First-principles data

Calculations on Ca$_{\mathrm{Ba}}$ (site 1 of 2) in InHf$_{2}$Ba$_{3}$O$_{9}$ (space group P$\bar{3}$m1, No. 164) (1 of 6 replaced) with DFT-r2SCAN (remark: doubtful: the result may have an error that comes from the set-up or the analysis) yield a doped-site bond distance d$_{avg}$, averaged over the 12 nearest neighbours of 2.925 angstrom.
With DFT-PBEsol, we obtain for Lu$_{\mathrm{Ac}}$ in IrAcH$_{6}$ (space group R$\bar{3}$m, No. 166) (1 of 4 replaced) a doped-site bond distance d$_{avg}$, averaged over the 12 nearest neighbours of 2.535 angstrom and a lattice volume change on a per-atom basis of -3.669 %.